First-principles data

1. a shorted capacitor of tetragonal (P4mm) BaTiO3 (001) between Co-ended CoAl(001) electrodes, 17 cation planes thick, ending in TiO2, CsCl-type CoAl strained to fit the film, abrupt single-domain model, at the interface that the polarization points toward: r2SCAN+rVV10 (remark: not checked against measurements) N_contacts/A for O(film)–Co(electrode) 12.7 per nm², min. contact length (film O to electrode Co) 1.88 Å, average contact length d_avg from oxygen in the film to cobalt in the electrode 1.88 Å, N_contacts/A for Ti(film)–Co(electrode) 25.4 per nm², min. contact length (film Ti to electrode Co) 2.66 Å, average contact length d_avg from titanium in the film to cobalt in the electrode 2.66 Å